Computed values

Within r2SCAN+rVV10, the H<sub>2</sub>O/monoclinic HfO<sub>2</sub>(-111) adsorption system, bare surface (molecular adsorption, coverage 0.76 nm⁻²) (remark: at best metastable, as a reacted form is lower in r2SCAN+rVV10) is found to have an adsorbate binding energy E<sub>b</sub> (more negative = stronger binding) of -1.45 eV.

atomic nitrogen on hydrogen-terminated germanium (100) (2×1) with one hydrogen per dimer atom (θ = 0.78 nm⁻²) was studied in rev-vdW-DF2//r2SCAN+rVV10 (remark: not checked against measurements; at best metastable, as a reacted form is lower in r2SCAN+rVV10; a bond of the surface opens), where its adsorbate binding energy E<sub>b</sub> (more negative = stronger binding) equals -3.60 eV and its E<sub>ads</sub> (vs. ½ N<sub>2</sub>) equals 1.56 eV.

Within r2SCAN+rVV10//rev-vdW-DF2, Ru(acac)2(CO)2 adsorbed on Ru(0001) precovered with 3.8 NH per nm² (1.59 nm² cell, acac: acetylacetonate) (remark: the same calculation in rev-vdW-DF2 missed its lab check on clean surfaces) is found to have an adsorption energy ΔE<sub>ads</sub> (exothermic negative) of -2.91 eV and an adsorption energy penalty vs. the clean surface (positive = weaker binding) of 0.79 eV.

AlMe2(OiPr) adsorbed on bare α-quartz SiO2(0001), closed by siloxane bridges (molecular adsorption, coverage 0.70 nm⁻²) was studied in RPBE-D3//r2SCAN+rVV10 (remark: not checked against measurements; counts from the monomer, though the vapour can be largely dimers), where its adsorbate binding energy E<sub>b</sub> (more negative = stronger binding) equals -0.72 eV.

HBr adsorbed on Mo(110) with an Br precoverage of 3.6 nm⁻² (lateral cell area: 1.12 nm²) was studied in optB88-vdW//rev-vdW-DF2 (remark: the same calculation in rev-vdW-DF2 missed its lab check on clean surfaces), where its adsorption energy ΔE<sub>ads</sub> (exothermic negative) equals -0.53 eV and its adsorption energy penalty vs. the clean surface (positive = weaker binding) equals -0.03 eV.

Within r2SCAN+rVV10, TaF<sub>5</sub> on hydroxylated anatase TiO<sub>2</sub>(001) with 4.7 terminal OH per nm² (molecular adsorption, coverage 0.78 nm⁻²) (remark: not checked against measurements; partly dissociated, with a bond stretched by over 18%; the real surface's reconstruction is left out; counts from the monomer, though the vapour can be largely dimers; a bond of the surface opens) is found to have an adsorbate binding energy E<sub>b</sub> (more negative = stronger binding) of -2.30 eV.

SiBr<sub>3</sub>N(CH<sub>3</sub>)<sub>2</sub>/C49-TiSi<sub>2</sub>(021) (Si-terminated, a < c < b) was studied in optB88-vdW//rev-vdW-DF2 (remark: the same calculation in rev-vdW-DF2 missed its lab check), where its adsorption energy ΔE<sub>ads</sub> (exothermic negative) equals -0.88 eV and its formation energy referenced to gas-phase CH<sub>4</sub>, NH<sub>3</sub>, SiH<sub>4</sub>, HBr and H<sub>2</sub> equals -1.95 eV.

Cl adatom on NH<sub>2</sub>/H-terminated Si(100)-(2×1) (one of each per dimer, all NH<sub>2</sub> on the same side of the row) (θ = 0.85 nm⁻²) was studied in HSE06-D3//r2SCAN+rVV10 (remark: not checked against measurements; a self-trapped state could be lower; the gap nearly closes, so it's sensitive to the cell and method; a bond of the surface opens), where its adsorbate binding energy E<sub>b</sub> (more negative = stronger binding) equals -2.20 eV and its E<sub>ads</sub> (vs. ½ Cl<sub>2</sub>) equals -0.88 eV.

H2S adsorbed on β-Si3N4(10-10) with 4.5 NH2 and 4.5 NH per nm² (coverage 0.76 per nm², intact) was studied in CCSD(T)-corrected RPA+rSE//r2SCAN+rVV10 (remark: not checked against measurements), where its adsorbate binding energy E<sub>b</sub> (more negative = stronger binding) equals -0.37 eV.

Al(CH<sub>3</sub>)Cl<sub>2</sub> adsorbed on Al<sub>3</sub>Sc(111) exposing both Al and Sc atoms was studied in rev-vdW-DF2 (remark: this method missed its lab check), where its adsorption energy ΔE<sub>ads</sub> (exothermic negative) equals -1.70 eV and its reaction energy to form it from solid aluminum and gaseous CH<sub>4</sub>, HCl and H<sub>2</sub> equals -3.23 eV.

Al(CH3)3 adsorbed on Al-terminated θ-CuAl2(001) precovered with 15.7 Al per nm² (lateral cell area: 1.46 nm²) was studied in rev-vdW-DF2 (remark: this method missed its lab check on clean surfaces; the surface itself rearranges; an adsorbed state may be short-lived), where its adsorption energy ΔE<sub>ads</sub> (exothermic negative) equals -0.92 eV and its adsorption energy penalty vs. the clean surface (positive = weaker binding) equals 0.07 eV.

Within optB88-vdW//rev-vdW-DF2, SiH<sub>2</sub>I<sub>2</sub> on the Si-terminated (10-12) surface of TaSi<sub>2</sub> (remark: the same calculation in rev-vdW-DF2 missed its lab check; some starts fell apart, so it may be short-lived) is found to have an adsorption energy ΔE<sub>ads</sub> (exothermic negative) of -1.14 eV and a ΔE<sub>f</sub> (vs. HI(g), SiH<sub>4</sub>(g), H<sub>2</sub>(g)) of -2.51 eV.